Simulation summary

Compound, System, Functional, Remark, Shortest bond from adsorbate Cl to surface H [Å], "Shortest hydrogen bond (O-H···Cl, from the surface's H to the acceptor) [Å]"
atomic Cl adsorbed on α-cristobalite SiO2(101) with 2.4 OSiMe3 and 2.4 OH per nm², 0.61 adsorbates per nm², r2SCAN+rVV10, "one of several forms of this termination; at best metastable, as a reacted form is lower in r2SCAN+rVV10", 1.78, 2.27